First-principles data

formula  symmetry  case  method  remark  result
amorphous InZnO_x (In/Zn = 2/1)  -  In atom (with a share of the trapped electrons; neighbours O at 2.17, 2.22, 2.22, 2.25 and 2.64 Å; nearest metal In at 2.83 Å; 5.46 Å from the defect) at interstitial H (charge -1; as a hydroxyl; nearest metals Zn at 2.4 Å, In at 2.6 Å, In at 2.7 Å, Zn at 2.8 Å and In at 2.9 Å)  r2SCAN  such values missed their lab check, which had only other elements; a learned potential made the glass; it may ionize in a larger cell; metals trap two of the electrons, and in HSE06 such forms are almost never as stable as charge +1; includes a lasting rearrangement of the glass  ¹¹⁵In NMR quadrupolar coupling parameter C_Q 198 MHz; EFG tensor asymmetry 0.77
lone Sb adatom at a square-microfaceted A step on Au(111)  -  -  transition-state theory on RPBE with r2SCAN+rVV10's prefactor  the same calculation in r2SCAN+rVV10 missed its lab check on barriers; the prefactor is assumed, and may be tenfold off; only a scale, as the barrier is under 3 kT  step-down rate per path via exchange with a step-edge atom at 250 °C 2.1e+11 s⁻¹; step-down rate per path via exchange with a step-edge atom at 400 °C 3.6e+11 s⁻¹
low-density a-InGaZnO4 (ρ = 5.24 g/cm³)  -  O atom (neighbours Zn at 1.88 Å (which has 3 O), Zn at 2.00 Å (4 O), Zn at 2.03 Å (4 O), Zn at 2.06 Å (5 O)), quenched sample no. 5, free of defects, convolved with a 1 eV broadening function, energies calibrated on the observed peak of ZnO  r2SCAN with a full core hole  not checked against measurements; a learned potential made the glass  oxygen K-edge photoabsorption cross section at peak 1 of 4 0.92 Mb; O K-edge XANES peak height (absolute cross section, 2nd of 4 peaks) 0.76 Mb; O K-edge XANES intensity at the top of peak 3 of 4 (as a cross section) 0.81 Mb; O K-edge absorption cross section at the 4th of 4 peaks 0.46 Mb
interstitial H in amorphous In-Ga-Sn-Zn oxide (In:Ga:Sn:Zn = 2:1:1:2)  -  145-atom sample no. 4  HSE06  a learned potential made the glass; not checked against measurements; the RPA puts such levels lower in energy  +1/-1 charge-state transition level measured downward from the CBM (each charge at its preferred site, non-hydride configurations excluded at -1) -1.14 eV; energy of the conduction band minimum relative to the (+1/-1) transition level, between each charge state's most favourable site -0.82 eV
Mo  Im-3m  niobium atoms randomly occupying molybdenum lattice sites, defect-to-lattice-site ratio 25.0:100, frozen ions, orientationally averaged  r2SCAN + Kubo-Greenwood on PBEsol geometries  the extrapolation to zero broadening is over 20% unsure  residual electrical resistivity 5.0 micro-ohm cm; ratio of residual resistivity ρ0 to defect content 0.20 μΩ cm per % of sites
4H-SiC  P6_3mc  H in an interstitial position neighboring a vanadium atom occupying a Si lattice site, 4H polytype, charge +2, on the Si site with 4 C at 1.88 to 1.89 Å, atom: Si with 4 C at 1.84 to 1.97 Å and 1 V at 2.52 Å, 2.5 Å from the defect  PBEsol ΔSCF on r2SCAN geometries  such values missed their lab check; the frozen core may make Si's shifts 10 to 20% too large  Si 2p core-level shift relative to the same site in the perfect crystal 1.10 eV; Si 2p core-level binding energy shift relative to the average over Si sites in the perfect crystal 1.12 eV
monoclinic P21/c Hf0.5Zr0.5O2 with 18.8% cation-site Tb doping and 4.69% of O sites vacant for charge compensation  -  unstressed, disorder represented by a single Hf13Zr13Tb6O61 quasirandom cell  r2SCAN+rVV10  not checked against measurements; the polar phase is strongly distorted; a more distorted form of the stress-free polar phase is lower  relative energy (polar Pca2_1 phase = 0) -5.4 meV per formula unit
otherwise adsorbate-free Ge(001)-(2×1)  -  reaction B(C2H5)2* → BC2H5* + H* + C2H4(g) (β-hydride elimination; the group's β H atom goes to a surface Ge atom that is three or more bonds from its site) at the two atoms of one dimer (Ge-B(C2H5)2 and Ge-H), surface cell area 2.56 nm²  r2SCAN+rVV10  not checked against measurements; a spin crossing wasn't calculated; its electronic state is in doubt; the saddle covers only part of the step  forward reaction barrier, Ea,fwd 1.54 eV; reverse barrier from the adsorbed products 0.24 eV
MgO  Fm-3m  N atom occupying an O lattice site neighboring a N atom occupying an O lattice site (NO–NO), charge +3, spin 1/2, about C2v symmetry, nucleus: N with 1 N at 1.19 Å and 6 Mg at 2.17 to 2.54 Å, part of the defect and with the most spin  HSE06  -  ¹⁴N HFC principal value Aii (lowest in magnitude) -17.8 MHz; intermediate-magnitude principal value of the ¹⁴N hyperfine tensor -18.2 MHz; A(¹⁴N) principal value (largest in magnitude) 61.5 MHz; core-polarization contribution to the ¹⁴N isotropic hyperfine coupling constant -26.0 MHz
the gas-phase ligand exchange MoF5 + AlH(CH3)2 → MoHF4 + Al(CH3)2F  -  -  PBE0-D3(BJ)//ωB97X-D3(BJ)  not checked against measurements  enthalpy change from reactants to products at 298 K -103.0 kJ mol⁻¹
reaction H2* → 2 H* on Si-terminated tetragonal WSi2(112) precovered with 4.8 CH per nm²  -  1.24 nm² surface supercell  harmonic transition-state theory on r2SCAN+rVV10//rev-vdW-DF2  the same calculation in rev-vdW-DF2 missed its lab check on clean surfaces' barriers; the surface itself rearranges  decadic logarithm of the forward rate coefficient in s⁻¹ at 200 °C 3.8; decadic logarithm of the forward rate coefficient in s⁻¹ at 300 °C 4.8; decadic logarithm of the forward rate coefficient in s⁻¹ at 400 °C 5.5; log10 of the reverse reaction rate per site in s⁻¹ at unit coverages and 300 °C -5.4; common logarithm of the reaction probability per surface collision from the gas phase at 300 °C, layer blocking not included -6.7
silicon (amorphous, hydrogenated, 10 at.% H, cell formula H12Si108)  -  reaction Si-H + HCl → Si-Cl + H2 of one molecule with one Si-H bond, at one 1.49 Å bond picked for a low transition state, with the attacked Si bonded to H at 1.49, Si at 2.40, Si at 2.44 and Si at 2.47 Å, and the leaving H to 1 Si, in the product  r2SCAN+rVV10  a learned potential made the glass  d(Si–Cl) between the attacked atom and the Cl from the molecule 2.12 Å
bare α-Al2O3 surface with (0001) orientation  -  reaction BCl3 → BCl2* + Cl* (dissociative adsorption), surface cell area 1.37 nm²  rev-vdW-DF2//r2SCAN+rVV10  not checked against measurements; the product has a lower form  product energy referenced to the separated reactants -2.04 eV
hydroxylated α-cristobalite SiO2(101) (single silanols, 4.9 OH/nm²)  -  band of the rock of CH3 bonded to C (mixed with the C-C stretch of CH2 bonded to C and Si; wag of CH2 bonded to C and Si; one mode per cell) at the reacting site after the step O-H* + Si(nPr)Cl3 → O-Si(nPr)Cl2* + HCl, 1.6 nm² supercell  r2SCAN+rVV10  not checked against measurements; the product may have lower forms  IR intensity per cell with the field normal to the surface 0.5 km/mol
amorphous InGaO_x (In/Ga = 3/1)  -  O atom (bonded to 1 In and 2 Ga; to 2 In and 2 Ga without the defect; 3.27 Å from the defect) at an O vacancy (charge +2; the missing O was bonded to 3 In and 1 Ga; nearest metals In at 1.9 Å, In at 2.2 Å, Ga at 2.4 Å, In at 2.6 Å and In at 3.3 Å)  r2SCAN  such values missed their lab check; a learned potential made the glass  C_Q (e²qQ/h) of ¹⁷O 2.77 MHz; EFG tensor asymmetry 0.73
HfS2 in space group P-3m1 doped to 1.7×10²¹ cm⁻³ with V on the Hf sublattice (11.1% of sites)  -  periodically doped bulk layered solid, neutral dopants, cell held at the pristine r2SCAN+rVV10 size and shape, no spin-orbit interaction  HSE06 on r2SCAN+rVV10 geometries  not checked against measurements  calculated mean energy of the lowest majority-channel dopant-induced gap band relative to the valence-band maximum 0.69 eV; calculated lower edge of the lowest majority-spin in-gap impurity band relative to the VBM 0.57 eV; calculated top of the lowest majority-spin impurity band in the gap above the valence band edge 0.83 eV; electron filling of the lowest-lying majority-spin impurity band within the bandgap 0.0 %; fraction on V of the lowest majority-spin impurity band in the gap 75 %; V-neighbor fraction of the lowest majority-spin IB in the gap 13 %